Simulation summary

r2SCAN gives the Ti-S pair (Ti on Ru's site and S on Ru's site) in ruthenium in P6_3/mmc (supercell of 96 sites, pair distance 3.75 Å, ideal sites 4.27 Å apart, 3 shared host neighbours) a d_min(S-Ru) of 2.29 Å and an off-center displacement of S of 0.52 Å.